Simulation summary

With rev-vdW-DF2//r2SCAN+rVV10, we obtain for atomic Cl adsorbed on Si(100)-(2×1), with one Cl on each dimer atom (coverage of 0.85 nm⁻²) (remark: not checked against measurements; a bond of the surface opens) an adsorption energy E_ads (negative = exothermic) of -1.57 eV and an Ead referenced to 0.5 Cl2 of -0.15 eV. With ωB97M-V//r2SCAN+rVV10, we obtain for the reaction Zr* + Htfac(g) → Zr(tfac)* + H* (on O) (tfac = trifluoroacetylacetonate) at a top Zr atom (originally bonded to 6 O) on clean (-111) facet of m-ZrO2 (1.33 nm² supercell) (remark: not checked against measurements) an energy change on ligand uptake of -2.99 eV.